formula	space group	functional	result
monoclinic La2Ni3Si2	C2/m, no. 12	r²SCAN	perceptual lightness L* 78; color coordinate a* 0.00; b* value 2; C*ab 2
monoclinic PbHgMn2Cl8	P2/m, no. 10	r²SCAN+U+rVV10	formation enthalpy -1.30 eV per atom
cubic Zr4Re2N	Fd-3m, no. 227	r²SCAN	Zr 4d projected DOS at the Fermi level (states/eV per Zr atom) 0.54; Re 5d projected DOS at the Fermi level (states/eV per Re atom) 0.57; N 2p projected DOS at the Fermi level (states/eV per N atom) 0.070
tetragonal RbCaBr2F	P4/mmm, no. 123	HSE	calculated bandgap energy 5.85 eV
rhombohedral RbCeBe2Cl8	R-3, no. 148	r²SCAN+U shifted to the HSE06 gap	threshold energy for direct absorption of 1 per micrometer 5.62 eV; calculated absorption onset energy minus bandgap 0.81 eV; threshold energy for direct absorption of 10 per micrometer 7.43 eV; α_direct at λ = 589 nm 0.00 per μm; ideal solar conversion efficiency of a 0.5 micron thick PV cell without phonon-assisted absorption 0.0 %
monoclinic Sr2CuAtO6	C2/m, no. 12	r²SCAN	shortest Cu–O bond length 2.01 angstrom; shortest At–O bond length 2.09 angstrom; shortest Sr–O bond length 2.55 angstrom
monoclinic BiSc6Se2S3	C2/m, no. 12	r²SCAN	mean Bader basin volume V_Bader of Bi 35.3 Å3; mean Bader basin volume V_Bader of Sc 11.4 Å3; mean Bader basin volume V_Bader of Se 29.9 Å3; mean Bader basin volume V_Bader of S 25.6 Å3
tetragonal ordered Ti2Ga2.5Al0.5	P4/m, no. 83	r²SCAN	ρλ along the worst axis 19.7 ×10⁻¹⁶ Ω m²